Calculations on GaAl$_{4}$Sb$_{5}$ (space group Imm2) with HSE06 with spin-orbit coupling yield a relative weight of the Rashba component in the HSE06 valence-band-edge spin texture of 0.00 %.